Crystal	System	Theory	Remark	Result
amorphous SiO2 with 4.1 OH per nm²	N atom (in C2H6NSi; bonded to 2 C and Si; accepting an H bond from O) of the adsorbed product of the step O-SiH(NMe2)2* → O-SiH(NMeCH2)* + HNMe2 (earlier: SiH(NMe2)3 binds at O-H and loses NMe2 as HNMe2), coverage 0.69 per nm²	r²SCAN on r²SCAN+rVV10 geometries	one small patch, and a learned potential made the glass; the surface is metastable, as it has a lower form; the product may have lower forms	Q_Bader of N (ground state) -1.41 e; Bader charge on core-ionised N, counting the hole's positive charge -1.24 e; change in adsorbate Bader electron population from the ground state to the core-hole state (overestimates electron transfer) 0.15
β-Si3N4	H–C complex (H_{i}–C_{Si}), charge -1, atom: N with 1 C at 1.54 Å and 2 Si at 1.75 to 1.76 Å, 1.5 Å from the defect	DFT-r2SCAN	-	QTAIM atomic charge of N in the ground state -1.84 e; Bader charge difference Δq of N (defective minus pristine crystal) 0.47 e
α-GaN	Mo substitutional on Ga (Mo_{Ga}), charge +3, atom: N with 1 Mo at 1.87 Å and 3 Ga at 2.08 Å, 1.9 Å from the defect	DFT-r2SCAN	-	QTAIM atomic charge of N in the ground state -1.44 e; Bader charge difference Δq of N (defective minus pristine crystal) 0.17 e